When trigonal ScAlN2 [P3m1, No. 156] (under an applied pressure of 3 GPa) is calculated with HSE03, the calculated E_g is 4.26 eV. We ran HSE06@PBE on monoclinic HfPtS4 [P2/m, No. 10] (+1.6% axial strain along [001] at fixed cross-section) (remark: doubtful: the step to a band edge, which was taken from another method's bands, may not hold here) and found that its calculated E_g is 1.27 eV.